| Crystal | Symmetry | Method | Long-wavelength limit of the optical refractive index n_∞ | Optical permittivity ε_opt | n(589 nm) | Birefringence in the long-wavelength limit | Birefringence at 589 nm | Reciprocal dispersive power |
|---|---|---|---|---|---|---|---|---|
| K3AcU2O9 | P-3m1, No. 164 | r²SCAN shifted to the HSE06 gap | 1.95 | 3.79 | 2.00 | 0.004 | 0.004 | 25 |